GaIrRuZr (F-43m)
functional: r2SCAN
dω_max/dP: 1.9 cm-1/GPa
mode gamma of the highest-energy phonon: 1.86
lowest mode gamma of vibrations at 50 cm-1 or higher: 1.86
incompressibility: 221 GPa